Calculated properties

[ωB97M-V/SMD//B3LYP-D4] initial intermediate in aqueous-phase Ga–P bond breaking by HF in the Ga(OH)₂(H₂O)–PH₂ cluster model of GaP, 2 further explicit waters, etchant at 1 mol/L, a path on which the metal first binds the new group; at this point: with the bond whole and a new group other than water on the metal: bond order (Wiberg) of the Ga–P linkage to the departing fragment = 0.97, charge of the central Ga in Knizia's intrinsic atomic orbital scheme = 1.15 e, IAO partial charge of the leaving phosphorus atom = -0.20 e, WBI(Ga–F, new bond) = 0.52
[ωB97M-V/SMD//B3LYP-D4] the third transition state in the aqueous cleavage of the Ga-P bond of Ga(OH)2(H2O)-PH2 (a cluster model of GaP) by HF2⁻, 3 further explicit waters, etchant at 1 mol/L, a path on which the metal first binds the new group; at this point: Ga-P breaks: bond order (Wiberg) of the Ga–P linkage to the departing fragment = 0.23, charge of the central Ga in Knizia's intrinsic atomic orbital scheme = 1.31 e, IAO partial charge of the leaving phosphorus atom = 0.13 e
[ωB97M-V/SMD//B3LYP-D4] transition state 1 of the Ga(OH)₂(H₂O)-PH₂ + OH⁻ reaction in water (Ga–P scission, cluster model of GaP), 4 further explicit waters, etchant at 1 mol/L, hydrolysis; at this point: Ga-O forms and Ga-P breaks (remark: the vibrations don't confirm a saddle): bond order (Wiberg) of the Ga–P linkage to the departing fragment = 0.10, charge of the central Ga in Knizia's intrinsic atomic orbital scheme = 1.32 e, IAO partial charge of the leaving phosphorus atom = -0.73 e, Wiberg index of the developing Ga···O bond = 0.45
[ωB97M-V/SMD//B3LYP-D4] second transition state in the aqueous oxidation of the Ga-P bond of Ga(OH)2(H2O)-PH2 (a cluster model of GaP) by HO2⁻, 3 further explicit waters, etchant at 1 mol/L, multistep oxidation; at this point: 2 H transfers: bond order (Wiberg) of the Ga–P linkage to the departing fragment = 0.65, charge of the central Ga in Knizia's intrinsic atomic orbital scheme = 1.14 e, IAO partial charge of the leaving phosphorus atom = 0.84 e